Calculated properties

Formula; Space group; Method; Remark; net spin moment [μB/atom]
tetragonal Ca-Mg-Ga compound CaMg4Ga2; P4_2/mnm, no. 136; r2SCAN meta-GGA; -; 0.00
TaPt; Pmma; r2SCAN meta-GGA; the magnetic order is undecided; 0.00
YMoO3; Pnma; r2SCANh; -; 0.00
tetragonal Y2MgSi2 (yttrium magnesium silicide); P4/mbm, no. 127; r2SCAN meta-GGA; -; 0.00
orthorhombic Mn-Fe-Sn compound Mn2FeSn3; Cmmm, no. 65; r2SCAN meta-GGA; -; 0.00
Y4As3; I-43d; r2SCAN+D4; the magnetic order is undecided; 0.29
tetragonal Ti-Ta-Al compound TiTaAl6; P4/mmm, no. 123; r2SCAN meta-GGA; -; 0.00
trigonal ordered Ga0.875Al0.125N; P3m1, no. 156; HSE06 hybrid DFT; -; 0.00
Na5Bi2; Ibam; r2SCAN meta-GGA; the magnetic order is undecided; 0.00
hexagonal Y-Pt-Au compound YPt2Au3; P6/mmm, no. 191; r2SCAN meta-GGA; -; 0.00
rhombohedral Ba2CaC6O6N6; R-3, no. 148; r2SCAN meta-GGA; -; 0.00
BaLa2O2; I4/mmm; r2SCAN meta-GGA; -; 0.00